Simulation summary

* BaAgAuGeSe4 (C2), 197Au Mössbauer spectrum: r²SCAN+rVV10 Au Mössbauer ΔEQ -3.81 mm/s, EFG tensor eigenvalue Vzz for Au -35.8 ×10²¹ V/m², η of the EFG at Au 0.15
* Sr2IrPd3Ga4 (P-4m2), Mössbauer hyperfine parameters of 193Ir: r²SCAN Ir Mössbauer ΔEQ 1.85 mm/s, EFG tensor eigenvalue Vzz for Ir 12.0 ×10²¹ V/m², η of the EFG at Ir 0.00
* V6AuGe (Pm-3), Mössbauer hyperfine parameters of 197Au: r²SCAN Au Mössbauer ΔEQ 0.51 mm/s, EFG tensor eigenvalue Vzz for Au 4.84 ×10²¹ V/m², η of the EFG at Au 0.00
* CrIr (Pnma), 193Ir Mössbauer spectrum: r²SCAN Ir Mössbauer ΔEQ 0.80 mm/s, EFG tensor eigenvalue Vzz for Ir 4.93 ×10²¹ V/m², η of the EFG at Ir 0.58
* Ti3Ir3Ge2Si (P-62m), Mössbauer hyperfine parameters of 193Ir: r²SCAN Ir Mössbauer ΔEQ -0.88 mm/s, EFG tensor eigenvalue Vzz for Ir -5.03 ×10²¹ V/m², η of the EFG at Ir 0.90
* Y5Rh4Ir (P4/mmm), Mössbauer hyperfine parameters of 193Ir: r²SCAN Ir Mössbauer ΔEQ -0.16 mm/s
* ZrAuSn2 (P4/mmm), 197Au Mössbauer spectrum: r²SCAN Au Mössbauer ΔEQ 1.47 mm/s, EFG tensor eigenvalue Vzz for Au 13.8 ×10²¹ V/m², η of the EFG at Au 0.00
* ZrRhIrGa (I-4m2), Mössbauer hyperfine parameters of 193Ir: r²SCAN Ir Mössbauer ΔEQ 1.42 mm/s, EFG tensor eigenvalue Vzz for Ir 9.21 ×10²¹ V/m², η of the EFG at Ir 0.00
* Sr2Au2In3 (C2/m), Mössbauer hyperfine parameters of 197Au: r²SCAN Au Mössbauer ΔEQ 1.20 mm/s, EFG tensor eigenvalue Vzz for Au 10.7 ×10²¹ V/m², η of the EFG at Au 0.56
* PdAu2In2 (R-3m), Mössbauer hyperfine parameters of 197Au: r²SCAN Au Mössbauer ΔEQ 0.28 mm/s, EFG tensor eigenvalue Vzz for Au 2.60 ×10²¹ V/m², η of the EFG at Au 0.00
* La5IrGe2 (Pnma), Mössbauer hyperfine parameters of 193Ir: r²SCAN Ir Mössbauer ΔEQ 6.05 mm/s, EFG tensor eigenvalue Vzz for Ir 36.0 ×10²¹ V/m², η of the EFG at Ir 0.75
* Cu2AuGeS4 (I-42m), Mössbauer hyperfine parameters of 197Au: r²SCAN Au Mössbauer ΔEQ 0.86 mm/s, EFG tensor eigenvalue Vzz for Au 8.14 ×10²¹ V/m², η of the EFG at Au 0.00